DFT results

Calculations on the short-circuited CoSi2/o-HfO2/CoSi2 heterostructure (polar Pca2_1 phase, Si-terminated electrodes, all layers (001)-oriented) (idealized single-domain stack with sharp interfaces, film of 8 cation planes, its in-plane lattice imposed on CoSi2 (CaF2 prototype), polarization taken as the change from cubic fluorite) with RPBE on r2SCAN+rVV10 geometries (remark: not checked against measurements; the electrode is strained by up to 5.6%) yield an out-of-plane electric field in the film (negative when opposite to the polarization) of -0.6 MV/cm.
Calculations on an O atom (bonded to 1 In and 2 Ga; 2.57 Å from the defect) at an O vacancy (charge 0; the missing O was bonded to 3 In and 1 Ga; nearest metals In at 1.8 Å, In at 2.0 Å, In at 2.2 Å, Ga at 2.4 Å and Ga at 3.3 Å) in InGaZnO4 in the amorphous phase with r2SCAN (remark: not checked against measurements; a learned potential made the glass; with the core hole its sign may differ) yield an initial-state O 1s binding energy relative to the average for oxygen in the defect-free film of 0.06 eV and an initial-state ΔBE(O 1s) vs. the same atom without the defect of 0.35 eV.
Calculations on the reaction Hf-O + H2O → Hf-OH + H-O of one molecule with one Hf-O bond in HfO2 glass (one typical site with d(Hf–O) = 2.2 Å, CN(attacked Hf) = 6 O, CN(leaving O) = 4 Hf, ∠Hf–O–Hf = 99°, 102° and 105° to this bond) with transition-state theory on r2SCAN+rVV10 (remark: not checked against measurements; a learned potential made the glass; other bonds change too; the search is unsure in glasses with a metal; includes the molecule's move from another atom, where it may react more easily; rough, as the saddle's unstable mode wasn't resolved; the attacked bond doesn't fully break; a higher saddle may lie on the way; no tunnelling or back reaction) yield a log₁₀ of the elementary-step rate constant in s⁻¹ once the molecule has reached the bond, at 400 °C of -9.1 and a log₁₀ of the elementary-step rate constant in s⁻¹ once the molecule has reached the bond, at 900 °C of 0.4.
Calculations on the etch step *NbBr + *Br → NbBr2(g) (the Nb is an adatom, and takes Br from the terrace) on Nb(110) with 3.3×10¹⁴ Br/cm² on its terrace (simulation cell with a 1.23 nm² cross-section parallel to the surface) with transition-state theory on rev-vdW-DF2//r2SCAN+rVV10 (remark: not checked against measurements; the products lie above the transition state) yield a log10 k for crossing the barrier at 25 °C (k in s⁻¹) of 11.6, a log10 k for crossing the barrier at 250 °C (k in s⁻¹) of 11.8 and a log10 k for crossing the barrier at 600 °C (k in s⁻¹) of 12.0.
With r2SCAN, we obtain for an Er atom occupying an Al lattice site (Er_Al) in zinc-blende AlAs (remark: this charge state isn't settled) an Er–As nearest-neighbour bond length for charge +1 of 2.70 Å and a distance of the Er atom from the lattice site, charge +1 of 0.51 Å.
With r2SCAN+rVV10, we obtain for an unsupported (100) nanosheet of 6 cation layers taken from the θ polymorph of Al2O3 (C2/m) (orientation referred to a 11.8 Å × 2.9 Å × 5.6 Å cell, in-plane strain εxx = εyy = -2%, uncovered faces) (remark: not checked against measurements) a bulk stress σxx at the same strain (x along the 2.85 Å in-plane cell edge, tension positive) of -7.93 GPa, an in-plane σ_bulk perpendicular to the 2.85 Å cell edge at the same strain (σ > 0 in tension) of -6.52 GPa, an absolute in-plane shear stress of the equally strained bulk along the 2.85 Å lattice vector of 0.00 GPa, a surface stress along the 2.85 Å cell edge (tensile positive) of 3.91 N/m, an in-plane surface stress normal to the 2.85 Å lattice vector (positive = tensile) of 1.57 N/m and an unsigned shear surface stress along the cell's 2.85 Å side of 0.00 N/m.
With HISS, we obtain for a Si dangling bond (backed by three Si, a model of the Pb1 centre) near the interface of SiO2 layer on Si(001) (model no. 2) (Si side of interface 2, d = 1.1 Å) (remark: one site in one model; one charge is only metastable; the same calculation in HSE06 failed its lab check) a Fermi energy relative to the Si VBM at which charge states 0 and -1 are equally stable of 1.46 eV.
Calculations on the aqueous conversion of [RuO(O2)(OH)2(H2O)] (trigonal bipyramidal, triplet, ligand bound by 1 O) to [RuO(HO2)(OH)3] (trigonal bipyramidal, singlet, ligand bound by 1 O, protonated at O) (balanced by liquid water; ligand, in any protonation state: peroxide) with PBE0-D3(BJ)/SMD//B3LYP-D4 with no outer waters (remark: not checked against measurements; a ligand is largely a radical, so the oxidation state is only formal) yield a standard Gibbs energy change at 25 °C of 2.7 kJ mol⁻¹.